DFT results

1. NaLiPo (P4/nmm): r2SCAN+rVV10 average QTAIM atomic volume of Na 11.0 Å3, average QTAIM atomic volume of Li 4.0 Å3, average QTAIM atomic volume of Po 64.8 Å3
2. K2SnF6·H2O (Fddd): r2SCAN meta-GGA average QTAIM atomic volume of K 19.5 Å3, average QTAIM atomic volume of Sn 9.3 Å3, average QTAIM atomic volume of O 22.0 Å3, average QTAIM atomic volume of H 2.4 Å3, average QTAIM atomic volume of F 16.8 Å3
3. orthorhombic C₇H₁₆N₂O₉ (P2₁2₁2): r2SCAN+rVV10 average QTAIM atomic volume of C 6.3 Å3, average QTAIM atomic volume of H 3.6 Å3, average QTAIM atomic volume of O 17.0 Å3, average QTAIM atomic volume of N 13.0 Å3
4. cubic Ga₂Sc₆CN (Fm3̄m): r2SCAN meta-GGA average QTAIM atomic volume of Sc 11.7 Å3, average QTAIM atomic volume of Ga 35.3 Å3, average QTAIM atomic volume of C 16.9 Å3, average QTAIM atomic volume of N 14.5 Å3
5. tetragonal PdRh₃Ca₂As₄ (P4̄m2): r2SCAN meta-GGA average QTAIM atomic volume of Ca 13.6 Å3, average QTAIM atomic volume of Rh 19.6 Å3, average QTAIM atomic volume of Pd 19.3 Å3, average QTAIM atomic volume of As 19.3 Å3
6. orthorhombic V₄O₉ (Pnma): r2SCAN+U average QTAIM atomic volume of V 7.0 Å3, average QTAIM atomic volume of O 13.7 Å3
7. La4AsP2N (Cmcm): r2SCAN+rVV10 average QTAIM atomic volume of La 23.1 Å3, average QTAIM atomic volume of As 42.2 Å3, average QTAIM atomic volume of P 33.1 Å3, average QTAIM atomic volume of N 16.6 Å3
8. BiAuSe (P3m1): r2SCAN+rVV10 average QTAIM atomic volume of Bi 24.3 Å3, average QTAIM atomic volume of Au 23.2 Å3, average QTAIM atomic volume of Se 24.7 Å3
9. orthorhombic Zn₃Mg₅Ba₂ (Ibam): r2SCAN meta-GGA average QTAIM atomic volume of Ba 31.1 Å3, average QTAIM atomic volume of Mg 17.2 Å3, average QTAIM atomic volume of Zn 42.6 Å3
10. orthorhombic Cu₃Ni₂La₃ (Cmcm): r2SCAN meta-GGA average QTAIM atomic volume of La 23.5 Å3, average QTAIM atomic volume of Ni 19.1 Å3, average QTAIM atomic volume of Cu 20.2 Å3
11. Ti2V2Ga3 (Cmmm): r2SCAN meta-GGA average QTAIM atomic volume of Ti 11.9 Å3, average QTAIM atomic volume of V 12.5 Å3, average QTAIM atomic volume of Ga 18.0 Å3
12. cubic Cr₄ZnSe₈ (F4̄3m): r2SCAN meta-GGA average QTAIM atomic volume of Zn 14.5 Å3, average QTAIM atomic volume of Cr 10.5 Å3, average QTAIM atomic volume of Se 27.4 Å3